DFT results

formula & space group & theory & surface energy [J/m^2] \\
\hline
RbPt3In5Ga (001) & Pmmn & r2SCAN meta-GGA & 0.07 \\